According to r²SCAN+rVV10, MoCl5 adsorbed on fluorinated monoclinic HfO2(-111), with 18.3 F per nm² (coverage 0.76 per nm², intact) (remark: the surface is metastable, as it has a lower form; a bond of the surface opens) has a Bader charge on the adsorbate (net, positive for electron loss) of 0.12 e, a vacuum level shift upon adsorption of -0.54 eV and an absolute value of the Hirshfeld magnetic moment on the adsorbate of 0.97 Bohr magnetons.